Calculated properties

With TASK, we obtain for a two-dimensional structure of monoclinic TiSn₃S₈ (space group P2/m, monoclinic) (2 monolayers) a computed band gap of 1.18 eV. Calculations on the (11-20) surface plane of trigonal Ba₂Rh (space group P-3m1, trigonal) (11.1 Å slab) with mBEEF yield a density of states within about 0.2 eV of the Fermi level of 0.916 states/eV per atom.